First-principles data

Compound & Symmetry & Case & Theory & Remark & Result \\
\hline
MgNiO2 & P4/mmm & - & HSE06 & - & calculated VBM–CBM gap 3.11 eV \\
Co4MnFe3 & Im-3m & - & PBEsol+SOC & doubtful: it includes the strain energy of another functional's geometry & formation energy referenced to the Pm-3m phases of CoFe and CoMn -10.23 meV/atom \\
NbVAu2 & P4/mmm & - & HSE06 & - & average volume per atom 16.3 Å3/atom \\
Mg3NBi & Pm-3m & - & PBEsol & doubtful & ε(0) 36.3 \\
Cs2Li4PSb & Pmm2 & - & HISS+SOC & - & calculated VBM–CBM gap 1.44 eV \\
ordered Hf0.5Zr0.5O2 & P-4m2 & shear strain of +1.5% between the [001] and [110] directions & PBEsol & - & calculated Eg (direct) 4.324 eV \\
γ-TiAl & P4/mmm & - & r2SCAN & - & D(E) averaged from about 0.2 eV below to about 0.2 eV above EF 0.806 states/eV per atom; Fermi velocity averaged over the Fermi surface 4.044 10⁵ m/s \\
InFeF6 & P-1 & - & HSE06 & - & net magnetic moment μ 0.00 Bohr magnetons per atom \\